- bulk cubic P-43m ZrO2: r2SCAN on r2SCAN+rVV10 geometries (remark: not checked against measurements) ΔE vs. bulk monoclinic (P21/c) 112.2 meV per cation
- bulk antipolar orthorhombic (Pbca) HfO2: r2SCAN on r2SCAN+rVV10 geometries (remark: not checked against measurements) ΔE vs. bulk monoclinic (P21/c) 44.1 meV per cation